DFT results

In incorporated on the Hf sublattice complexed with In incorporated on the Hf sublattice in monoclinic HfO2 (charge -1, spin 1/2, about C1 symmetry, nucleus: Hf with 7 O at 2.04 to 2.22 Å, 2.12 Å from the atom with the most spin) was studied in HSE (remark: this charge is never the stable one; the isotropic part lacks core polarization), where its smallest-magnitude principal value of the ¹⁷⁷Hf hyperfine tensor equals -18.9 MHz, its ¹⁷⁷Hf A-tensor eigenvalue of intermediate magnitude equals -19.8 MHz and its principal component of A(¹⁷⁷Hf) with the largest absolute value equals -21.7 MHz.